Computed values

Task: estimate the DD-PBE0 on HSE06 geometries result for the point defect Ag(Si) in 3C-SiC (F-43m) (3C polytype, charge -1, spin 1, about C3v symmetry, nucleus: Si with 4 C at 1.84 to 1.90 Å, 1.84 Å from the atom with the most spin, mean of 6 alike) (remark: the isotropic part lacks core polarization).
Answer: ²⁹Si isotropic hyperfine coupling constant 6.94 MHz and axial spin-dipolar term b of the ²⁹Si A-tensor (A∥ = a_iso + 2b) -0.32 MHz

Q: What does HSE06 give for the Ga(Si)–Mn(i) complex in Si (charge 0, spin 2, about Cs symmetry, nucleus: Si with 4 Si at 2.36 to 2.42 Å and 1 Mn at 2.74 Å, 2.74 Å from the atom with the most spin) (remark: the isotropic part lacks core polarization)?
A: The ²⁹Si isotropic hyperfine coupling constant is -4.39 MHz and the axial spin-dipolar term b of the ²⁹Si A-tensor (A∥ = a_iso + 2b) is -1.46 MHz.